Crystal & Space group & Case & Functional & Remark & Result \\
\hline
gas-phase reaction GaCl2(hfac) → GaCl2 + hfac & - & hfac: hexafluoroacetylacetonato & ωB97M-V//PBE0-D3(BJ) & not checked against measurements & ΔH$_{diss}$(298 K) of the bond 423.3 kJ mol⁻¹; ΔG (298 K, 1 bar) 358 kJ mol⁻¹; ΔG (500 K, 1 bar) 312 kJ mol⁻¹; ΔG (700 K, 1 bar) 267 kJ mol⁻¹ \\
pristine TiN (100) facet & - & surface Ti atom (bonded to 5 N, and to O of the adsorbate; 0.2 Å above the adsorbate-free surface's top heavy atom) beside intact adsorbed butanal, adsorbate coverage of 0.86 per nm² & PBEsol ΔSCF on r2SCAN+rVV10 geometries & its lab check passed, but had no case like this; its calibration, in a metal, may not carry over & Ti 2p3/2 core-electron binding energy (CEBE) from E$_F$ on a scale anchored to one measured line 455.38 eV \\
parallel bilayer of MoSi2N4 sliding from AbBcBbA BcCaCcB to AbBcBbA CaAbAaC stacking & - & stacking notation starts at the bottom, capitals mark anions & DFT-LDA & not checked against measurements & a (constrained to the monolayer lattice constant a$_{ML}$) 2.878 angstrom; change in the electrostatic potential step (top vacuum minus bottom vacuum) -271.2 mV; switchable out-of-plane polarization P_2D (half the absolute change in dipole per area) 1.201 pC/m; barrier height along the sliding path 9.74 meV per unit cell; sliding energy barrier per unit area 1.357 meV/Å²; maximum lateral force per unit area during interlayer sliding 412 MPa \\
the gas-phase abstraction Ru(C6H6)(chd) + NH2 → Ru(cyclo[CH2CHCHCHCHCH])(C6H6) + NH3 & - & chd: 1,3-cyclohexadiene & ωB97X-D3(BJ) & - & entropy of activation at 298 K with respect to the free reactants (doublet channel, 1 bar standard state) -147.4 J/(mol K); ZPE correction to the doublet barrier height measured from the isolated reactants -2.9 kJ mol⁻¹ \\
amorphous Ga-Zn-O with Ga:Zn = 1:5 & - & O atom (bonded to 4 Zn; 3.09 Å from the defect) at an O vacancy (charge +2; the missing O was bonded to 1 Ga and 3 Zn; nearest metals Zn at 2.1 Å, Zn at 2.2 Å, Zn at 2.3 Å, Ga at 2.4 Å and Zn at 3.5 Å) & r2SCAN meta-GGA & not checked against measurements; a learned potential made the glass; includes a lasting rearrangement of the glass; without the cell's charged background, about 0.2 eV higher per unit of positive charge; with the core hole its sign may differ & initial-state O 1s core-level binding energy shift relative to the O average in the defect-free film 0.67 eV; initial-state ΔBE(O 1s) vs. the same atom without the defect 0.34 eV \\
amorphous MoO3 with 4.1 OH per nm² (a model of molybdenum's native oxide) & - & reaction O-H* + MoCl5 → O-MoCl4* + HCl at a full inhibitor layer of 3-hexyne (bound by hexyne + H* → C6H11*; 2.7 per nm²), less one molecule per cell,, 1.46 nm² cell & r2SCAN+rVV10 & not checked against measurements; from a constrained structure, not a true saddle; one patch of a glass that a learned potential made; the constraint may raise the top; the products lie above the transition state & E$_{TS}$ relative to the separated reactants -0.48 eV; inhibitor-induced shift in transition-state energy (inhibited minus uninhibited surface, each at its best site) -0.19 eV \\
*CCH$_2$CHC + *O → *CCHCHC + *OH on Ru(0001) & - & - & r2SCAN+rVV10//rev-vdW-DF2 & the same calculation in rev-vdW-DF2 missed its lab check & activation energy relative to the separately adsorbed reactants 1.75 eV \\
gaseous TaClBr & - & name: bromochlorotantalum & binary-encounter-Bethe (BEB) theory on Hartree-Fock orbitals with an ωB97M-V threshold & not checked against measurements; Hartree-Fock's electronic state may differ from DFT's; a ground state's spin is unsure & maximum total electron ionization cross section σ$_{max}$ 12.7 Å²; electron ionization (EI) cross-section peak energy 62 eV \\
aqueous-phase hydrolysis by H2O of the Si–N bond of the SiO_xN_y model cluster Si(NHSiH$_3$)(OSiH$_3$)(OH)-NHSiH$_3$ & - & model with 3 extra explicit waters, reacting associatively in pure water & LC-ωPBE-D3(BJ)/SMD//B3LYP-D4 & this method missed its lab check; the change with temperature is unreliable; ωB97M-V's Si-N barriers are far below those from measured etch rates & base-10 logarithm of the per-bond Eyring rate (s⁻¹) in neat water at 80 °C -1.4; base-10 logarithm of the per-bond Eyring rate (s⁻¹) in neat water at 160 °C -0.7 \\
reaction CoCl$_2$(C$_2$H$_4$)(g) + e⁻ → CoCl(C$_2$H$_4$)⁻(g) + Cl(g) & - & - & CCSD(T)//ωB97X-D3(BJ) & not checked against measurements & E$_{th}$ (thermochemical, 0 K) 1.87 eV \\
the gas-phase ligand exchange NbF5 + Al(CH3)2Cl → NbClF4 + Al(CH3)2F & - & - & collision-limit rate theory on ωB97M-V//ωB97X-D3(BJ) & not checked against measurements; no saddle was found, and the real rate may be far lower; the pair may be trapped as a complex & log10 of the upper-bound bimolecular rate constant in cm³/(molecule·s) at 100 °C (high-pressure limit) -10.2; log10 of the upper-bound bimolecular rate constant in cm³/(molecule·s) at 200 °C (high-pressure limit) -10.0; log10 of the upper-bound bimolecular rate constant in cm³/(molecule·s) at 300 °C (high-pressure limit) -9.9; log10 of the upper-bound bimolecular rate constant in cm³/(molecule·s) at 400 °C (high-pressure limit) -9.8 \\
gas-phase reaction CuCl(NH3) → CuCl + NH3 & - & - & a collision-limit estimate on CCSD(T)//PBE0-D3(BJ) & not checked against measurements & upper limit of log10 k∞ (k∞ in s⁻¹) at 200 °C -3.6; upper limit of log10 k∞ (k∞ in s⁻¹) at 300 °C 0.0; upper limit of log10 k∞ (k∞ in s⁻¹) at 400 °C 2.5 \\
cubic Y$_2$O$_3$ & Ia-3 & vacant yttrium site, charge 0, spin 1/2, on the Y site with 6 O at a mean 2.28 Å, about C2 symmetry, nucleus: Y with 6 O at 2.23 to 2.35 Å, 5.02 Å from the atom with the most spin, mean of 2 alike & HSE06 hybrid DFT & the isotropic part lacks core polarization & ⁸⁹Y isotropic hyperfine coupling constant -0.76 MHz; anisotropic ⁸⁹Y hyperfine parameter b (A∥ = a + 2b) -0.17 MHz \\
gas-phase reaction Sn(iPr)(NMe2)3 → SnH(iPr)(NMe2)2 + MeN=CH2 & - & - & ωB97M(2)//PBE0-D3(BJ) & not checked against measurements & ΔH$_{rxn}$ at 298 K 104.1 kJ mol⁻¹ \\
amorphous In-Zn oxide (In:Zn = 1:2) & - & O atom (bonded to 2 In and 2 Zn; 2.39 Å from the defect) at interstitial H (charge -1; as H on metal; nearest metals Zn at 1.7 Å, Zn at 1.7 Å, Zn at 1.8 Å, Zn at 2.8 Å and In at 3.2 Å) & LAK on r2SCAN geometries & such values missed their lab check; a learned potential made the glass; it may ionize in a larger cell; usually not the lowest form at this charge & nuclear quadrupole coupling constant C_Q of ¹⁷O 2.04 MHz \\
SiO2 on Si(001) under 1.5% biaxial tension & - & Si atom (bonded to 4 Si at 2.36 to 2.43 Å; 0.5 Å into the Si from the interface) in a stack & r2SCAN ΔSCF on HSE06 geometries & atoms' shifts narrowly missed their lab check; one small model of the interface; the frozen core made Si's shifts 12% too large in test molecules & ΔBE(Si 2p) vs. the mean in the Si interior 0.05 eV \\
the gas-phase ion-pair formation e⁻ + Hdmamp → CH2NMe2⁺ + (CH3)2COH⁻ + e⁻ & - & parent molecule: 1-dimethylamino-2-methyl-2-propanol & ωB97M-V//ωB97X-D3(BJ) & not checked against measurements & E$_{th}$ (thermochemical, 0 K) 8.84 eV \\
dissociative electron ionisation of an isolated CH$_3$CF$_3$ molecule into CF$_3$⁺, neutral CH$_3$ and 2 outgoing electrons & - & parent molecule: 1,1,1-trifluoroethane & CCSD(T)//ωB97X-D3(BJ) & - & E$_{th}$ (thermochemical, 0 K) 13.41 eV \\
CHF$_3$ on beta-Si$_3$N$_4$ (0001) having 6.0 OH/nm² plus 6.0 NH/nm² & - & coverage 0.67 × 10¹⁴ cm⁻², molecular state & r2SCAN+rVV10 & the surface is metastable, as it has a lower form & shortest non-bonded adsorbate F to surface H distance 2.34 angstrom; largest adsorption-induced change in C-F bond length 0.014 angstrom; largest adsorption-induced change in C-H bond length -0.003 angstrom \\
interstitial H near the interface of amorphous HfO2 on amorphous Al2O3 & - & 0.3 Å into the amorphous Al2O3 from interface 2, bonded to 1 O at charge +1, bonded to 2 Hf at charge -1, Fermi level at the VBM of amorphous HfO2, against H2 molecules & r2SCAN meta-GGA & one site in one model; not converged with the cell's size; not checked against measurements & formation energy of the defect with charge q = -1 3.01 eV \\
orthorhombic (Pca2_1) Hf$_{0.5}$Zr$_{0.5}$O$_2$(001) ferroelectric capacitor with Au(111) electrodes at zero bias & - & 8 cation layers thick, ordered alloy, fcc Au strained to match the film, abrupt interfaces, single domain, polarization relative to cubic fluorite & r2SCAN+rVV10 & not checked against measurements & principal strain ε$_{min}$ of the electrode constrained to the film lattice (negative if compressive) 3.9 %; maximum principal strain of the electrode matched to the film (tensile positive) 4.1 % \\
non-crystalline TiO$_2$ with 4.1 surface OH groups per square nanometer & - & inhibitor layer of (dimethylamino)trimethylsilane (bound by SiMe3(NMe2) + H* → SiC3H9* + C2H7N), A = 1.46 nm² per cell & ωB97M-V//r2SCAN+rVV10 & r2SCAN+rVV10 missed its lab check on layers' densities and losses; one patch of a glass that a learned potential made & reaction energy per newly adsorbed molecule as the surface density rises from 0 to 0.7 molecules/nm² -1.24 eV; reaction energy per newly adsorbed molecule as the surface density rises from 0.7 to 1.4 molecules/nm² -1.01 eV; reaction energy per newly adsorbed molecule as the surface density rises from 1.4 to 2 molecules/nm² -1.10 eV; reaction energy per newly adsorbed molecule as the surface density rises from 2 to 2.7 molecules/nm² -0.94 eV; reaction energy per newly adsorbed molecule as the surface density rises from 2.7 to 3.4 molecules/nm² -1.02 eV \\
gas-phase reaction AlH2(N(CH3)2) → AlH3 + CH3NCH2 & - & - & PBE0-D3(BJ) & the same calculation in ωB97M-V missed its lab check & Δ$_r$H(298 K) 200.8 kJ mol⁻¹; ΔS at 298 K and 1 bar 155 J/(mol K) \\
antipolar orthorhombic (Pbca) ZrO2 with Mn on 6.25% of the cation sites and compensating vacancies on 3.12% of the O sites & - & stress-free, one quasi-random Zr30Mn2O62 cell & DFT-LDA & not checked against measurements & ΔE relative to the polar Pca2_1 phase -10.0 meV per formula unit \\